Calculated properties

In2Te2Se (Cc, monoclinic), temperature: 600, bands: hse06, carriers: electrons, doping: 19
functional: r2SCAN's bands fitted to HSE06's (with spin-orbit coupling)
SOC-included HSE06 gap of the input bands: 1.49 eV

Bi2Mg4O9 (P-3c1)
functional: HSE06
calculated smallest direct band-gap energy Eg,dir: 3.03 eV
calculated energy gap including spin-orbit interaction: 3.05 eV
theoretical density: 6.40 g/cm3
energy relative to competing phases: 20 meV atom⁻¹

Sr2Fe3O3Se2 (Pbam, orthorhombic)
functional: r2SCAN
mean free path above which phonons carry half of the heat at 300 K (Boltzmann transport, r²SCAN): 8.7 nm
4ph scattering rate Γ_4ph normalised by the total rate for heat-carrying modes at 300 K (BTE with r2SCAN force constants): 16.7 %

Fe2Ti2O7 (C2/m)
functional: HSE06
V/N: 12.2 A^3/atom